First-principles data

rock salt NaF in Fm-3m was studied in PBE0@PBE, where its calculated E_gap equals 9.02 eV. In experiments on NaF (Fm-3m), the band gap is 11.6 eV (NaCl structure).

Within PBEsol, a free-standing 2D crystal of PbCl2 (-0.5% uniaxial strain along the shortest lattice vector) is found to have a calculated E_gap of 2.97 eV.